the tantalum molybdenum boride TaMo2B2 [P4/mbm] was studied in r2SCAN, where its dNN(B–B) equals 1.91 Å, its first-neighbor distance r(Mo–B) equals 2.38 Å and its first-neighbor distance r(Ta–B) equals 2.47 Å.

the radium calcium tungsten oxide Ra2CaWO6 [Fm-3m] was studied in r2SCAN, where its first-neighbor distance r(W–O) equals 1.93 Å, its first-neighbor distance r(Ca–O) equals 2.32 Å and its first-neighbor distance r(Ra–O) equals 3.01 Å.

the cesium chromium iodide Cs3Cr2I9 [P6_3/mmc] was studied in r2SCAN+U+rVV10, where its first-neighbor distance r(Cr–I) equals 2.69 Å and its first-neighbor distance r(Cs–I) equals 3.96 Å.

Y3Pt2Sn3 intermetallic [Cmcm] was studied in r2SCAN, where its first-neighbor distance r(Pt–Sn) equals 2.66 Å and its first-neighbor distance r(Y–Pt) equals 3.03 Å.

Within r2SCAN, Ba5Rh2Ag [I4/mcm] is found to have a first-neighbor distance r(Ba–Rh) of 3.16 Å and a first-neighbor distance r(Ba–Ag) of 3.70 Å.

Within r2SCAN, Ta14WMo [P4/mmm] is found to have a first-neighbor distance r(Ta–Mo) of 2.82 Å, a dNN(Ta–Ta) of 2.82 Å and a first-neighbor distance r(Ta–W) of 2.83 Å.

Sc5CoPd2 intermetallic [Pbam] was studied in r2SCAN, where its first-neighbor distance r(Sc–Co) equals 2.58 Å and its first-neighbor distance r(Sc–Pd) equals 2.79 Å.

Na3Cd2SbO6 [C2/m] was studied in r2SCAN, where its first-neighbor distance r(Sb–O) equals 2.01 Å, its first-neighbor distance r(Cd–O) equals 2.31 Å and its first-neighbor distance r(Na–O) equals 2.35 Å.

La15MgIn4 intermetallic [P4/mmm] was studied in r2SCAN, where its dNN(La–La) equals 3.55 Å, its first-neighbor distance r(La–In) equals 3.58 Å and its first-neighbor distance r(La–Mg) equals 3.60 Å.

HgPd2PtO6 [Cmmm] was studied in r2SCAN, where its first-neighbor distance r(Pt–O) equals 1.97 Å, its first-neighbor distance r(Pd–O) equals 2.00 Å and its first-neighbor distance r(Hg–O) equals 2.35 Å.

Within r2SCAN, Rh2IrIn3 [Cmmm] is found to have a first-neighbor distance r(Rh–In) of 2.76 Å and a first-neighbor distance r(Ir–In) of 2.79 Å.

Within r2SCAN, the barium copper uranium sulfide BaCuUS4 [P2_1/m] is found to have a first-neighbor distance r(Cu–S) of 2.24 Å, a first-neighbor distance r(U–S) of 2.70 Å and a first-neighbor distance r(Ba–S) of 3.10 Å.

Within r2SCAN, the magnesium cobalt platinum boride Mg2Co5PtB2 [P4/mbm] is found to have a first-neighbor distance r(Co–B) of 2.01 Å, a first-neighbor distance r(Co–Pt) of 2.55 Å and a first-neighbor distance r(Mg–B) of 2.57 Å.

Mg4RhAg3 intermetallic [P4/mmm] was studied in r2SCAN, where its first-neighbor distance r(Mg–Rh) equals 2.69 Å and its first-neighbor distance r(Mg–Ag) equals 2.85 Å.

Within r2SCAN, CaAsN [P2_1/m] is found to have a first-neighbor distance r(As–N) of 1.80 Å and a first-neighbor distance r(Ca–N) of 2.36 Å.

Within r2SCAN, the iron gallium carbide Fe3GaC [R-3m] is found to have a first-neighbor distance r(Fe–C) of 1.92 Å and a first-neighbor distance r(Fe–Ga) of 2.65 Å.